stannite-type Cu2CdSiTe4 (100) (12.2 Å thin film) was studied in LDA, where its ionisation energy equals 5.26 eV.

Within LDA, the (010) surface of HfGeN2O (Cc) (12.3 Å film) (remark: doubtful: it includes the strain energy of another functional's geometry) is found to have a specific surface energy of 1.61 J/m2.

Within vdW-DF2, SrSbO2Cl (Cmcm) is found to have a directional harmonic mean hole mass ⟨1/mh*⟩⁻¹ of 2.629 mₑ.

A neutral vacancy on the indium sublattice (site 1 of 3) in In3Ga4AsSb6 (Cm) (relative to the pure elements, supercell of 42 atoms) was studied in r2SCAN+rVV10 (remark: doubtful: it includes the strain energy of another functional's geometry), where its E_form equals 2.06 eV.

ScSbTe3 (010) (Pnma) (4.2 Å thin film) was studied in PBEsol, where its theoretical bandgap energy equals 1.18 eV.

Within r2SCAN, the (101) surface of Hf5AlPb2 (I4/mcm) (12.3 Å film) is found to have a WF of 3.73 eV.

Within r2SCAN, rubidium-site cesium in RbMo3S3 (P63/m) (1 out of 4) is found to have a substitution energy E_sub of -0.08 eV.

Within HSE12s, a neutral vacancy on the iron sublattice in FeCoGa (I4mm) (calculated in a cell of 27 atoms) is found to have a density of states within about 0.4 eV of the Fermi energy of 0.228 states/eV per atom, a spin polarization around the Fermi energy of -15.32 %, a net spin magnetisation per cell of 40.1 μB and a highest spin magnetic moment among all atomic sites of 3.267 μB.